Simulation summary

Formula  Space group  System  Method  Remark  Result  expt.
RuCoNiAl3  P4mm  +2% biaxial strain in the (001) plane, other dimensions held  PBEsol  -  phonon resistivity ρph perpendicular to c at room temperature 10.63 uOhm cm; phonon-induced electrical resistivity in the c direction at room temperature 11.98 uOhm cm; electron-phonon interaction constant lambda 0.149; electron mean free path λ (300 K) 19.17 nm  -
Hg2Ag3  #12  -  rVV10  -  DOS near EF (about ±0.2 eV) 0.261 states/eV per atom  -
Hf2CuIn  #123  -  PBEsol  -  cell volume per atom 18.5 Å³ per atom  -
Al2CO  #122  +2% uniaxial strain along [100]  r²SCAN  -  lattice parameter c 9.147 Å; ρ 3.041 g/cm^3; avg. NN distance rNN 1.922 Å; distance from aluminum to the closest atom in its first coordination shell 1.909 Å; longest Al–X distance (X = first-shell neighbor) 1.973 Å; average transverse strain -0.767 %  unstrained Al2CO (wurtzite, P63mc): density = 3.09 g/cm³ (X-ray density)
PdGaO2  R-3m  -  r²SCAN  -  formation energy per atom -1.43 eV per atom  -
Zr2NbC2  C2/c  on the lattice of Ta2NbC2  PBEsol  -  DOS near EF (about ±0.2 eV) 0.486 states/eV per atom  -
2H-WS2  P63/mmc  +2.25% shear strain between [0001] and [1-100]  rev-vdW-DF2  -  calculated VBM–CBM gap 0.96 eV  unstrained WS2 (P63/mmc): band gap = 1.35 eV (indirect)
VCoGe  F-43m  -  r²SCAN  -  lowest optical-branch frequency at the BZ center (negative for an imaginary mode) 256.6 cm⁻¹; κl,avg (300 K) 33.08 W m-1 K-1; isotopically pure lattice thermal conductivity κ_pure at room temperature, averaged over x, y and z 35.50 W m-1 K-1  -
Cu2ThBr6  #162  -  MACE-MPA-0+D3(BJ) (machine-learned potential)  -  formation energy per atom -1.25 eV per atom  -
Sr2ScBiO6  #148  on the lattice of Ba2ScBiO6  DD-RSH-CAM  -  calculated VBM–CBM gap 4.49 eV  -
Y2ZrN3  #164  at 12 GPa  HSE12s  -  cell volume per atom 12.7 Å³ per atom  -
Mg2Hf2GeO8  #5  -  sX-LDA  -  calculated minimum direct energy gap 5.147 eV  -
ordered Ga0.25Al0.75N  #12  -1.5% biaxial strain in the (001) plane  r²SCAN  -  cell volume per atom 8.3 Å³ per atom  -
CuBiZrS4  #74  -  r²SCAN  -  cell volume per atom 22.3 Å³ per atom  -
VNbMoP3  #146  +1.6% biaxial strain in the (0001) plane, other dimensions held  r²SCAN  without LO-TO splitting  top zone-centre optical mode 397 cm⁻¹  -
BaCaZn2Ge2  P-3m1  -  PET-OMat-S (machine-learned potential)  -  formation energy per atom -0.51 eV per atom  -